Simulation summary

Task: estimate the PET-OMAD-S (machine-learned potential) result for cubic LiZrRhSn [F$\bar{4}$3m] (remark: without LO-TO splitting).
Answer: maximum zone-center phonon frequency (no LO-TO splitting) 382 cm-1

Task: estimate the PET-OMat-S (machine-learned potential) result for Ag$_{\mathrm{Ge}}$ in rhombohedral GeTe (1 in 16).
Answer: ΔE$_{sub}$ 0.08 eV

Q: What does r²SCAN+SOC give for hexagonal Sc$_3$Zr [P$\bar{6}$m2]?
A: The density of electronic states g(E) within roughly 0.2 eV on either side of the Fermi level is 1.826 states/eV per atom and the Fermi velocity averaged over the Fermi surface is 2.064 10⁵ m/s.

Task: estimate the r2SCAN meta-GGA result for Ba4Ru4As3P [I4mm].
Answer: V/N 28.8 Å3/atom

Q: What does HSE12s give for hexagonal CoCuSn$_2$ [P$\bar{6}$m2]?
A: The calculated bandgap is 0.00 eV.

Q: What does GGA-PBEsol give for Bi$_{\mathrm{Mg}}$ in AlB2-type MgB$_2$ (12.5% Bi)?
A: The density of electronic states g(E) within roughly 0.4 eV on either side of the Fermi level is 0.218 states/eV per atom.

Q: What does OFR2 give for Te$_{\mathrm{S}}$ (site 1 of 3) in hexagonal BeLa$_3$AlS$_7$ [P6$_3$] (1 in 28)?
A: The calculated largest E$_g$ near the Fermi energy is 2.031 eV and the calculated energy gap between occupied and unoccupied states is 2.031 eV.

Q: What does r2SCAN meta-GGA give for MnFe4PtNi4 [P4mm] (remark: doubtful)?
A: The lowest ω$_{opt}$(Γ) (< 0 if imaginary) is 54.95 cm-1.

Task: estimate the GGA-PBEsol result for YTiNbIr2 [I-4m2] (remark: without LO-TO splitting).
Answer: maximum zone-center phonon frequency (no LO-TO splitting) 288 cm-1

Q: What does r²SCAN+D3(BJ)-ATM give for Br substituting for P in MoP [P3m1] (1 in 18)?
A: The density of electronic states g(E) within roughly 0.4 eV on either side of the Fermi level is 0.376 states/eV per atom.

Q: What does GGA-PBEsol give for a (10$\bar{1}$0)-oriented trigonal Nb$_2$C surface [P$\bar{3}$m1] (13.5 Å film)?
A: The work function φ is 3.36 eV.

Q: What does DFT-LDA give for V$_{\mathrm{Zn}}$[0] (site 1 of 3) in rhombohedral CdZn$_3$S$_4$ [R3m] (32-atom cell, from the pure elements) (remark: doubtful: it includes the strain energy of another functional's geometry)?
A: The E$_{form}$ is 4.15 eV.